Calculated properties

| Formula | Symmetry | System | Method | Remark | Result |
|---|---|---|---|---|---|
| HfWZr2C4 | Pmmm | - | DFT-PBEsol | without LO-TO splitting | ω_max(Γ) 676 cm-1 |
| AgPdO2 | Pmmm | - | DFT (r2SCAN) | - | room-temperature resistivity 42.8 micro-ohm cm |
| Ba2PtH4 | I4/mmm, #139 | - | mBEEF | - | cell volume per atom 18.2 Å3/atom |
| In2C3N6 | R-3c, #167 | - | DFT-PBEsol | - | highest zone-center phonon frequency of the computed cell 2222 cm-1 |
| Cu2InGaTe4 | I-42m | - | DFT (r2SCAN) | - | ΔEf -0.35 eV per atom |
| PtZn5 | P2/m | - | DFT-PBEsol | - | cell volume per atom 13.8 Å3/atom |
| Fe4Co2Al3Si3 | Imm2, #44 | - | DFT-PBEsol | - | cell volume per atom 10.6 Å3/atom |
| In3Al2N3P2 | R3m, #160 | keeping the Ga3Al2N3P2 lattice | DFT (r2SCAN) | - | DOS near EF (about ±0.2 eV) 0.074 states/eV per atom |